free pair of neutral fluorine and lanthanum atoms, unrestricted formalism, lowest electronic state obtained
functional: scalar-relativistic r²SCAN
remark: the basis may hold a barely bound electron too tightly
⟨S^2⟩ at 0.35 Å separation: 0.00

free pair of neutral hydrogen and lead atoms, unrestricted formalism, lowest electronic state obtained
functional: scalar-relativistic r²SCAN
⟨S^2⟩ at 0.07 Å separation: 3.75
⟨S^2⟩ at 0.1 Å separation: 3.75
⟨S^2⟩ at 0.125 Å separation: 3.75
⟨S^2⟩ at 0.15 Å separation: 3.75
⟨S^2⟩ at 0.2 Å separation: 3.75
⟨S^2⟩ at 0.25 Å separation: 3.75